First-principles data

| compound | space group | system | theory | remark | Ea for diffusion, equilibrium cv, Sc-rich [eV] | Ea for diffusion, equilibrium cv, Al-rich [eV] |
|---|---|---|---|---|---|---|
| ScAl | Pm-3m | Si diffusion via vacancies, on Al's site, paired with a vacancy of Al, rich limits set by the pure elements or spontaneous vacancies, ignoring other compounds | r2SCAN | this method missed its lab check; the whole cell distorts, so it may depend on the cell's size; an upper bound; diffusion in real samples may be far faster | 2.93 | 3.91 |